Computed values

At the r2SCAN+rVV10 level, a free-standing (101) film of 8 cation layers cut from polar orthorhombic (Pca21) Hf0.5Zr0.5O2 (polar axis c, Hf and Zr in alternate planes, at -3% biaxial strain, bare) (remark: not checked against measurements; it may have no barrier to the lower form; only metastable) shows an effective coordination number in cation layer 7, counted from the positively polarized surface of 6.2 and an effective coordination number in cation layer 8, counted from the positively polarized surface of 4.9.